With DFT-r2SCAN, we obtain for in-plane diffusion of P in the Σ = 7 (321)[1̄11] symmetric tilt grain boundary of Rh (fcc) (remark: this method missed its lab check) an activation energy including any defect formation (along [-111]) of 1.74 eV, an activation energy including any defect formation (along [1-45]) of 2.02 eV, an activation energy in the easiest direction minus the bulk's of -0.33 eV and an activation energy in the easiest direction minus the bulk's, plus the segregation energy of -2.02 eV.